First-principles data

- CCHCO(a) → CCHC(a) + O(a) on the Ir(100) facet: harmonic transition-state theory on r²SCAN+rVV10//rev-vdW-DF2 (remark: the same calculation in rev-vdW-DF2 missed its lab check on barriers) log10 of the forward rate constant in s⁻¹ at 200 °C -0.9, log10 of the forward rate constant in s⁻¹ at 300 °C 1.4, log10 of the forward rate constant in s⁻¹ at 400 °C 3.0, log10(k_rev/s⁻¹) at 300 °C, per site at unit coverages 6.9
- the reaction MoH2Cp2* → MoH2(cyclo[CCHCHCHCH])(Cp)* + H* on Mo(110) precovered with 10.3 CO per nm², 1.75 nm² cell: harmonic transition-state theory on rev-vdW-DF2 (remark: this method missed its lab check on clean surfaces' barriers; an adsorbate's ring lies on the surface, and has nearly left its metal; an adsorbed state may be short-lived; the barrier may be far too high, as the path may not begin at the reactant's lowest pose; may be too fast, as any rise to the separated fragments isn't counted) log10 of the forward rate constant in s⁻¹ at 200 °C 2.1, log10 of the forward rate constant in s⁻¹ at 300 °C 4.2, log10 of the forward rate constant in s⁻¹ at 400 °C 5.6
- CH₃O(a) → CH₃(a) + O(a) on the Rh(100) facet: harmonic transition-state theory on rev-vdW-DF2 (remark: this method missed its lab check on barriers) log10 of the forward rate constant in s⁻¹ at 200 °C -1.4, log10 of the forward rate constant in s⁻¹ at 300 °C 1.2, log10 of the forward rate constant in s⁻¹ at 400 °C 3.0, log10(k_rev/s⁻¹) at 300 °C, per site at unit coverages -1.6
- reaction Ru(C2H5)Cp(CO)2* → RuCp(CO)2* + C2H5* on Ru(0001) precovered with 7.5 CO per nm², 1.59 nm² cell: harmonic transition-state theory on rev-vdW-DF2 (remark: this method missed its lab check on clean surfaces' barriers; may be too fast, as any rise to the separated fragments isn't counted) log10 of the forward rate constant in s⁻¹ at 200 °C 7.9, log10 of the forward rate constant in s⁻¹ at 300 °C 8.7, log10 of the forward rate constant in s⁻¹ at 400 °C 9.3, log10(reaction probability per collision from the gas) at 300 °C, site blocking by the layer ignored 0.0